crystal & space group & case & method & remark & result \\
\hline
Y–Gd co-doped polar o-phase HfO2 (Pca2_1) with Y on 3.12% and Gd on 3.12% of cation sites, compensated by vacancies on 1.56% of O sites & - & no applied stress, one SQS realization with cell contents Hf30YGdO63 & r2SCAN+rVV10 & - & density 10.236 g/cm³; effective polar phonon frequency 304 cm-1 \\
TaC & No. 225 & randomly distributed substitutional Ti on Ta sites, 12.0 defects per 100 lattice sites, i.e. 24% of the Ta sublattice & PBEsol & - & density 12.4 g/cm³; volume change from the perfect crystal with as many sites (uncertain by 0.5 points or more) -2.0 % \\
(Mg, Si)-codoped w-Al0.67Sc0.33N with Mg on 4.17% and Si on 4.17% of cation sites & - & no applied stress, one SQS realization with cell contents Al28Sc16Si2Mg2N48 & r2SCAN+rVV10 & - & density 3.374 g/cm³; effective polar phonon frequency (perpendicular to c) 608 cm-1; effective polar phonon frequency (along c) 495 cm-1 \\
monoclinic HfO2, space group P21/c, doped with aluminum (6.25% of cation sites) and containing 1.56% compensating oxygen vacancies & - & lattice-matched to the polar phase's (111) plane under -1% biaxial strain, own minimum-energy orientation, cation disorder from a single Hf30Al2O63 SQS & r2SCAN+rVV10 & the monoclinic phase is strongly distorted & density 9.780 g/cm³; effective polar phonon frequency 288 cm-1 \\
solid Al2(NiPr2)2H4 & - & molecular crystal, space group C2/c, 2 formula units per primitive cell & rev-vdW-DF2 & - & density 1.074 g/cm³; lattice constant along the unique axis 15.335 Å; lowest optical phonon wavenumber at Γ 13 cm-1 \\
tetragonal (P42/nmc) Hf0.5Zr0.5O2 doped with 6.25 at.% Ge (cation basis) & - & lattice-matched to the polar phase's (001) plane under 0% biaxial strain, own minimum-energy orientation, cation disorder from a single Hf15Zr15Ge2O64 SQS & r2SCAN+rVV10 & the tetragonal cell is distorted, and is tetragonal only on average & density 8.088 g/cm³; effective polar phonon frequency 211 cm-1 \\
Mo-doped polar orthorhombic (Pca2_1) HfO2 with Mo on 12.5% of the cation sites and compensating vacancies on 6.25% of the cation sites & - & no applied stress, one SQS realization with cell contents Hf26Mo4O64 & r2SCAN+rVV10 & - & density 9.461 g/cm³; effective polar phonon frequency 283 cm-1 \\
hydrogenated amorphous silicon, with 10% H (modelled as H12Si108) & - & over 5 cells of 120 atoms & r2SCAN+rVV10 & a learned potential made the glass & density 2.16 g/cm³ \\
orthorhombic (oIII, Pca2_1) HfO2 with 1.56% of its oxygen sites left vacant without charge compensation & - & Hf32O63 supercell, cell shape and volume relaxed to zero stress & r2SCAN+rVV10 & - & density 10.559 g/cm³; effective polar phonon frequency 314 cm-1 \\
polar orthorhombic (Pca21) HfO2 with Gd on 6.25% of the cation sites and compensating vacancies on 1.56% of the O sites & - & (001)-oriented film at 0% biaxial strain, single Hf30Gd2O63 special quasirandom structure & r2SCAN+rVV10 & - & density 10.324 g/cm³; effective polar phonon frequency 303 cm-1 \\
monoclinic (P21/c) Hf0.5Zr0.5O2 with Y on 6.25% of the cation sites and compensating vacancies on 1.56% of the O sites & - & clamped to the polar phase's (001) plane at -3% biaxial strain, in its own lowest orientation, one quasi-random Hf15Zr15Y2O63 cell & r2SCAN+rVV10 & - & density 8.060 g/cm³; effective polar phonon frequency 369 cm-1 \\
RuAl & No. 221 & randomly distributed substitutional F on Ru sites, 2.8 defects per 100 lattice sites, i.e. 6% of the Ru sublattice & PBEsol & many defects may have changed form on relaxing & density 7.72 g/cm³; volume change from the perfect crystal with as many sites (uncertain by 0.5 points or more) 0.7 % \\
P21/c phase of ZrO2 & - & on a (101) polar-phase template at -2% epitaxial strain, each phase in its own minimum-energy orientation & r2SCAN+rVV10 & the monoclinic phase is strongly distorted & density 5.810 g/cm³; effective polar phonon frequency 284 cm-1 \\
wurtzite AlN containing 8.33 at.% scandium relative to total cations & - & (0001)-oriented film at 0% biaxial strain, single Al44Sc4N48 special quasirandom structure & r2SCAN+rVV10 & - & density 3.310 g/cm³; effective polar phonon frequency (perpendicular to c) 661 cm-1; effective polar phonon frequency (along c) 588 cm-1 \\
(Sr, Ge)-codoped w-GaN with Sr on 16.7% and Ge on 16.7% of cation sites & - & no applied stress, one SQS realization with cell contents Ga32Sr8Ge8N48 & r2SCAN+rVV10 & - & density 5.765 g/cm³; effective polar phonon frequency (perpendicular to c) 472 cm-1; effective polar phonon frequency (along c) 360 cm-1 \\
Gd- and F-doped o-ZrO2 (Pca2₁), Gd on 12.5% of cation sites and F on 6.25% of anion sites & - & no applied stress, one SQS realization with cell contents Zr28Gd4O60F4 & r2SCAN+rVV10 & - & density 6.268 g/cm³; effective polar phonon frequency 294 cm-1 \\